Simulation summary

BaSrAs (P3m1, No. 156) by r2SCAN+rVV10 → layer thickness between outermost atomic planes 3.35 Å, layer strain upon isolation from the bulk 0.0 %, interlayer spacing in the crystal 7.86 Å, distance of closest approach between atoms of different layers 5.25 Å
C$_{26}$H$_{36}$Cd$_2$N$_2$S$_6$ (P-1, No. 2), (010) surface plane, H termination above Cd, from the bulk band edges by r2SCAN+rVV10 → electron affinity χ 2.59 eV
Ag$_2$HgSiS$_4$ (Pmn2$_1$, No. 31), P$_{\mathrm{Si}}$ by r2SCAN with HSE06 band edges → (+/0) thermodynamic transition level above the valence band edge 1.64 eV, (+/0) thermodynamic transition level below the conduction band edge 0.02 eV
LiTaO3 (R3c), Ga migration by the interstitial mechanism, rhombohedral, charge +3 by r2SCAN meta-GGA → E$_m$ in the (0 0 1) plane 2.52 eV, upper limit on E$_{mig}$ for 3D diffusion 2.60 eV
La$_{14}$MgIn (P4/mmm, No. 123), (001) surface plane, 4 La termination above La$_2$MgIn and, on the other side, 4 La termination above 4 La and La$_2$MgIn by r2SCAN meta-GGA → avg. surface energy γ$_s$ 0.77 J/m², mean surface stress (f$_{xx}$ + f$_{yy}$)/2 (tension positive) 0.7 N/m
Mg2HfO4 (C2/m), Al on Mg's site, in the growth that favours it most by r2SCAN with HSE06 band edges (remark: further charges may be stable) → charge-state +1 formation energy (E$_F$ at the VB maximum) -4.23 eV, charge-state 0 formation energy (E$_F$ at the VB maximum) 0.70 eV, charge-state -1 formation energy (E$_F$ at the VB maximum) 6.99 eV
TmAgSe$_2$ (P2$_1$2$_1$2$_1$, No. 19), Mg$_{\mathrm{Tm}}$ by r2SCAN with HSE06 band edges (remark: 4f levels left out) → (0/−) thermodynamic transition level above the valence band edge 0.03 eV, (0/−) thermodynamic transition level below the conduction band edge 2.02 eV
La$_6$Ti$_3$S$_{14}$ (P3, No. 143) by r2SCAN meta-GGA → magnetization M 0.00 μ_B/atom
NaBH4 (P42/nmc), Ca on Na's site by r2SCAN with HSE06 band edges → (+/0) thermodynamic transition level above the valence band edge 6.44 eV, (+/0) thermodynamic transition level below the conduction band edge 1.18 eV, (0/−) thermodynamic transition level above the valence band edge 7.18 eV, (0/−) thermodynamic transition level below the conduction band edge 0.43 eV
black P (Cmce, No. 64), V$_{\mathrm{P}}$, optimal growth conditions for forming the defect by r2SCAN+rVV10 with HSE06 band edges → charge-state 0 formation energy (E$_F$ at the VB maximum) 1.75 eV, charge-state -1 formation energy (E$_F$ at the VB maximum) 1.77 eV, charge-state -2 formation energy (E$_F$ at the VB maximum) 2.99 eV
zinc-blende InP, (Mg$_{\mathrm{In}}$–Se$_{\mathrm{P}}$) defect complex by r2SCAN meta-GGA → minimum computed energy of the pair at 4.9 Å relative to the pair at its shortest separation (total charge 0) 0.29 eV
GaAl$_3$N$_4$ (Pm, No. 6), (011) surface plane, GaAlN$_2$ termination above Al$_2$N$_2$, from the bulk band edges by HSE06 hybrid DFT → electron affinity χ 1.68 eV
CsYCdSe$_3$ (Cmcm, No. 63), Cs$_{\mathrm{Cd}}$ by r2SCAN+rVV10 with HSE06 band edges → zero-phonon line for electron capture in charge state 0 2.10 eV, relaxation energy E$_{rel}$ (electron capture, initial charge 0) 0.69 eV, average phonon energy for electron capture in charge state 0 18 meV, Huang–Rhys factor (lower bound) for electron capture in the 0 charge state 38.9, classical energy barrier to non-radiative electron capture by the defect in charge state 0 0.73 eV, vertical emission energy for radiative electron capture by the 0 state 1.42 eV
In$_2$S$_3$ (Cc, No. 9), (010) surface plane, InS$_2$ termination above InS by r2SCAN+rVV10 → γ$_{surf}$ 0.55 J/m²
BaSi$_7$N$_{10}$ (Pc, No. 7), V$_{\mathrm{Ba}}$ by r2SCAN with HSE06 band edges (remark: further charges may be stable) → number of unpaired electrons in the -1 charge state 1, number of unpaired electrons in the -2 charge state 0.00
BiInS3 (P21/m), interstitial Bi by r2SCAN+rVV10 with HSE06 band edges (remark: further charges may be stable) → (3+/+) thermodynamic transition level above the valence band edge 1.59 eV, (3+/+) thermodynamic transition level below the conduction band edge 0.38 eV
BaHo$_2$PdO$_5$ (P4/mbm, No. 127), (110) surface plane, half a layer of Ba$_2$O$_2$ termination above Ho, from the bulk band edges by HSE06 hybrid DFT (remark: 4f levels left out) → IP 3.97 eV
CaSc$_2$O$_4$ (Cmcm, No. 63), F$_{\mathrm{O}}$, direct coordinates 0 0.45 0.25, Wyckoff symbol 4c by HSE06 hybrid DFT (remark: further charges may be stable) → (+/0) thermodynamic transition level above the valence band edge 4.46 eV, (+/0) thermodynamic transition level below the conduction band edge 0.03 eV
Sr$_2$Rh$_4$PtB$_4$ (Fmmm, No. 69), (010) surface plane, half a layer of Sr$_2$Pt termination above 2 B by r2SCAN meta-GGA → E$_{vac}$ − E$_F$ 2.65 eV
beta′-As$_2$Te$_3$ (P2$_1$/m, No. 11), As–Te antisite pair, charge: 0 by r2SCAN+rVV10 → formation energy of a close antisite pair 0.56 eV
Cs$_3$Au$_2$Br$_{11}$ (P2$_1$/c, No. 14), (010) surface plane, Br termination above half a layer of Br, Br, Cs, Br, Br, Au, half a layer of Br and Cs by r2SCAN+rVV10 → γ$_{surf}$ 0.25 J/m²
Ca$_3$Ga$_2$P$_4$ (C2/c, No. 15), (110) surface plane, P termination above Ga, from the bulk band edges by r2SCAN meta-GGA → electron affinity χ 2.60 eV
2H-AuAlO$_2$, (10-11) surface plane, O (out of AuO) termination above Al, from the bulk band edges by HSE06 hybrid DFT → electron affinity χ 5.44 eV
α-Al$_2$O$_3$ (R-3c, No. 167), (Ge$_{\mathrm{Al}}$–N$_{\mathrm{O}}$) defect complex by r2SCAN meta-GGA → (2+/+) thermodynamic transition level above the valence band edge -0.19 eV, (+/0) thermodynamic transition level above the valence band edge 1.26 eV, (0/2−) thermodynamic transition level above the valence band edge 5.65 eV